At the r²SCAN+D3(BJ) level, a sheet of MoSSe [P-3m1] (1 layer) (remark: doubtful) shows an IP of 6.20 eV.